DFT results

1. first-order saddle point on the gas-phase addition pathway from MoOCl₃ + BCl₃ to Mo(BCl₂O)Cl₄, doublet spin state, step 1 of the 2-step pathway: ωB97X-D3(BJ) r(B–Cl) of the scissile bond 1.85 Å, Mayer bond order of the B–Cl bond broken in the reaction 0.95, distance between the Mo and Cl atoms that become bonded in the reaction 2.65 Å, MBO of the Mo–Cl bond that forms in the reaction 0.42, distance between the B and O atoms that become bonded in the reaction 1.96 Å, MBO of the B–O bond that forms in the reaction 0.37